Calculated properties

La2NiGa3 (Fmmm)
functional: r2SCAN
calculated band gap: 0.0 eV

Sr6N3BrF2 (P-3m1)
functional: HSE06
calculated band gap: 2.6 eV

Pm4N2S3 (C2/m)
functional: HSE06
remark: 4f levels left out
calculated band gap: 2.1 eV

Ba4GdPt3O12 (C2/m)
functional: HSE06
calculated band gap: 0.0 eV